{"compound": "rhombohedral LaNiO₃", "method": "r²SCAN", "density of states within about 0.4 eV of the Fermi energy [states/eV per atom]": 0.275}
{"compound": "Ta₂CrB₂", "space_group": "#127", "system": "Ga at the B position, site fraction 1/12", "method": "optB88-vdW", "density of states within about 0.4 eV of the Fermi energy [states/eV per atom]": 0.307}
{"compound": "MnAu₅Cu₂", "space_group": "#55", "system": "neutral Mn-on-Au antisite defect (site 2 of 3), periodic cell with 32 atoms", "method": "LDA (VWN)", "density of states within about 0.4 eV of the Fermi energy [states/eV per atom]": 0.419, "spin polarization near E_F [%]": -30.63, "total spin magnetic moment of the cell [μ_B]": 20.56, "maximum local spin moment [μ_B]": 3.864}
{"compound": "Pd3CuGa2", "space_group": "P4/mmm", "method": "vdW-DF2", "density of states within about 0.4 eV of the Fermi energy [states/eV per atom]": 0.365}
{"compound": "TiTaCu₂Ge₄", "space_group": "#99", "system": "neutral Ta-on-Cu antisite defect, periodic cell with 32 atoms", "method": "PBEsol", "density of states within about 0.4 eV of the Fermi energy [states/eV per atom]": 0.329}
{"compound": "Hf3Zr3CN3", "space_group": "P1", "method": "HSE12s", "density of states within about 0.4 eV of the Fermi energy [states/eV per atom]": 0.422}
{"compound": "La₂AgIn₃", "space_group": "#156", "system": "neutral La vacancy (site 2 of 2), periodic cell with 36 atoms", "method": "BEEF-vdW", "density of states within about 0.4 eV of the Fermi energy [states/eV per atom]": 0.619}
{"compound": "SrIr₄Zn₈", "space_group": "#12", "system": "neutral N interstitial, periodic cell with 26 atoms", "method": "r2SCAN+SOC", "density of states within about 0.4 eV of the Fermi energy [states/eV per atom]": 0.395}
{"compound": "γ-Ti3O5", "space_group": "C2/c", "system": "Ge substituting for O (site 1 of 3), 1 in 20", "method": "MVS", "remark": "doubtful: the average over energy may be far from the value at the Fermi level itself, and can even change the other way", "density of states within about 0.4 eV of the Fermi energy [states/eV per atom]": 0.622}
{"compound": "TaSiC₂", "space_group": "#160", "method": "r²SCAN", "remark": "doubtful: the average over energy may be far from the value at the Fermi level itself, and can even change the other way", "density of states within about 0.4 eV of the Fermi energy [states/eV per atom]": 0.316}
{"compound": "MgSc₂RuC", "space_group": "#123", "system": "neutral Sc vacancy, periodic cell with 30 atoms", "method": "PBEsol", "density of states within about 0.4 eV of the Fermi energy [states/eV per atom]": 0.459}
{"compound": "YNiIn2", "space_group": "Cmcm", "system": "Zn substituting for Ni, 1 in 8", "method": "PBEsol", "density of states within about 0.4 eV of the Fermi energy [states/eV per atom]": 0.425}
{"compound": "ScTe (scandium monotelluride)", "space_group": "#194", "method": "r2SCAN+D3(BJ)", "density of states within about 0.4 eV of the Fermi energy [states/eV per atom]": 0.627}
{"compound": "Pd₉CuBi₂", "space_group": "#123", "system": "neutral Bi vacancy, periodic cell with 24 atoms", "method": "N12", "density of states within about 0.4 eV of the Fermi energy [states/eV per atom]": 0.867}
{"compound": "SrCu2O3", "space_group": "Cmmm", "system": "Lu substituting for Sr, 1 in 6", "method": "HSE06", "density of states within about 0.4 eV of the Fermi energy [states/eV per atom]": 0.259}
{"compound": "Hf₃Ge₂", "space_group": "#127", "system": "Ta at the Hf position (6-fold site), dopant: Ta, 8.33%", "method": "PBEsol", "density of states within about 0.4 eV of the Fermi energy [states/eV per atom]": 0.605}